Calculated properties

[r²SCAN+D3(BJ)-ATM+SOC] Y3Ag2AuCu3In3 (Imm2, #44): cell volume per atom = 19.3 Å3/atom
[BLYP] Ti2AlC (R3m, #160): near-Fermi-level density of states (DOS, window half-width ≈ 0.4 eV) = 0.452 states/eV per atom
[r2SCAN meta-GGA] Sr3Ga2SnSi (Imm2, #44), shear strain of +1.5% between the [001] and [100] directions: lowest optical phonon frequency at Γ (imaginary shown as negative) = 58.77 cm^-1
[HSE06 hybrid DFT] ordered CdSe0.6Te0.4 (R3m, #160), +1.5% uniaxial strain parallel to [0001]: lowest optical phonon frequency at Γ (imaginary shown as negative) = 22.92 cm^-1